With HSE06, we obtain for the (100) surface plane of MgPt2Al in I4/mmm (slab thickness = 4.1 Å) (remark: doubtful: it includes the strain energy of another functional's geometry) a specific surface energy of 1.43 J m-2.

Calculations on the (100) surface plane of LuAgTe2 in P-42_1m (slab thickness = 10.3 Å) with r2SCAN yield a specific surface energy of 0.47 J m-2.

With HSE06, we obtain for the (110) surface plane of MgYAuCu in F-43m (slab thickness = 7.1 Å) (remark: doubtful: it includes the strain energy of another functional's geometry) a specific surface energy of 1.02 J m-2.

Calculations on the (110) surface plane of Fe5Co3Pt2 in P4/mmm (slab thickness = 7.7 Å) with HSE06 (remark: doubtful: it includes the strain energy of another functional's geometry) yield a specific surface energy of 2.35 J m-2.

Calculations on the (101) surface of Ta4FeRh in P4/mcc (5.9 Å film) with PBEsol yield a specific surface energy of 2.88 J m-2.

Calculations on the (11-20) surface of Hf2TiSiC4 in P3m1 (6.8 Å film) with r2SCAN yield a specific surface energy of 1.74 J m-2.

With HISS, we obtain for the (110) surface plane of Fr2TlAlF6 in Fm-3m (slab thickness = 6.4 Å) (remark: doubtful: it includes the strain energy of another functional's geometry) a specific surface energy of 0.20 J m-2.

With HSE06, we obtain for the (11-20) surface plane of SrRhO6At in P312 (slab thickness = 5.4 Å) a specific surface energy of 0.63 J m-2.

With HSE06, we obtain for the (001) surface of Ta2Al in I41/amd (12.9 Å film) (remark: doubtful: it includes the strain energy of another functional's geometry) a specific surface energy of 2.28 J m-2.

With r2SCAN, we obtain for the (110) surface plane of Co2Pt in I4/mmm (slab thickness = 5.6 Å) a specific surface energy of 2.22 J m-2.

Calculations on the (010) surface plane of FeCoPt2 in Cm (slab thickness = 8.0 Å) with r2SCAN (remark: doubtful: it includes the strain energy of another functional's geometry) yield a specific surface energy of 2.12 J m-2.

Calculations on the (11-20) surface plane of YTlGeBr6 in P312 (slab thickness = 3.6 Å) with LDA (remark: doubtful: it includes the strain energy of another functional's geometry) yield a specific surface energy of 0.26 J m-2.

With r²SCAN+SOC, we obtain for the (11-20) surface plane of MgBeZn2Te4 in P3m1 (slab thickness = 10.6 Å) (remark: doubtful: it includes the strain energy of another functional's geometry) a specific surface energy of 0.25 J m-2.

Calculations on the (100) surface of LaPd4Sn2 in P42/mnm (8.0 Å film) with HSE06 (remark: doubtful: it includes the strain energy of another functional's geometry) yield a specific surface energy of 0.99 J m-2.

With LDA, we obtain for the (010) surface plane of BeZn2S3 in Imm2 (slab thickness = 11.0 Å) (remark: doubtful: it includes the strain energy of another functional's geometry) a specific surface energy of 0.68 J m-2.

Calculations on the (0001) surface plane of Co3Si2 in P-3m1 (slab thickness = 9.3 Å) with HSE06 (remark: doubtful: it includes the strain energy of another functional's geometry) yield a specific surface energy of 2.22 J m-2.

With HSE06, we obtain for the (10-10) surface plane of ZrCuAl in P-62m (slab thickness = 11.3 Å) (remark: doubtful: it includes the strain energy of another functional's geometry) a specific surface energy of 2.19 J m-2.

With HISS, we obtain for the (11-20) surface of Pb2STe in R3m (8.5 Å film) (remark: doubtful: it includes the strain energy of another functional's geometry) a specific surface energy of 0.24 J m-2.

Calculations on the (010) surface of CoPS in Pmn21 (13.1 Å film) with MACE-MPA-0 (machine-learned potential) yield a specific surface energy of 1.21 J m-2.

With HSE06, we obtain for the (0001) surface plane of Fr3As in P6_3/mmc (slab thickness = 11.3 Å) (remark: doubtful: it includes the strain energy of another functional's geometry) a specific surface energy of 0.13 J m-2.

With r²SCAN+SOC, we obtain for the (10-10) surface plane of ScPd2Ga in P6_3/mmc (slab thickness = 11.1 Å) (remark: doubtful: it includes the strain energy of another functional's geometry) a specific surface energy of 1.75 J m-2.

Calculations on the (001) surface plane of VGe2O6 in C2/c (slab thickness = 10.4 Å) with r2SCAN yield a specific surface energy of 1.33 J m-2.

Calculations on the (10-10) surface plane of Hf4In2BN in P-3m1 (slab thickness = 8.6 Å) with PBEsol yield a specific surface energy of 2.36 J m-2.

With HSE06, we obtain for the (311) surface plane of MgPt3 in Pm-3m (slab thickness = 10.6 Å) (remark: doubtful: it includes the strain energy of another functional's geometry) a specific surface energy of 1.93 J m-2.

Calculations on the (10-10) surface plane of Ca2Mg3Ir in P6_3/mmc (slab thickness = 5.1 Å) with r²SCAN+D3(BJ) yield a specific surface energy of 0.88 J m-2.

With PET-OMat-S (machine-learned potential), we obtain for the (110) surface plane of VMn5Ga4 in P4/mmm (slab thickness = 8.0 Å) a specific surface energy of 1.41 J m-2.

With r2SCAN, we obtain for the (10-11) surface plane of Pt2PdIn4 in R-3m (slab thickness = 7.2 Å) a specific surface energy of 0.81 J m-2.

With WC, we obtain for the (110) surface plane of WCo2Al in P4/mmm (slab thickness = 9.6 Å) (remark: doubtful: it includes the strain energy of another functional's geometry) a specific surface energy of 3.00 J m-2.

With LDA, we obtain for the (010) surface plane of InAl4P2As3 in Cm (slab thickness = 6.0 Å) (remark: doubtful: it includes the strain energy of another functional's geometry) a specific surface energy of 0.97 J m-2.

Calculations on the (111) surface of Nb in Fd-3m (6.6 Å film) with MACE-MPA-0 (machine-learned potential) yield a specific surface energy of 1.96 J m-2. As measured, Nb (Im-3m) has a mean surface energy of 2.1 J/m² (high temperature, printed temperature unit doubtful).

Calculations on the (001) surface plane of SrMgAu in Pnma (slab thickness = 8.9 Å) with SevenNet-0 (machine-learned potential) yield a specific surface energy of 0.41 J m-2.

Calculations on the (100) surface plane of LaCoGeN in P4/nmm (slab thickness = 5.7 Å) with MACE-MPA-0 (machine-learned potential) yield a specific surface energy of 1.41 J m-2.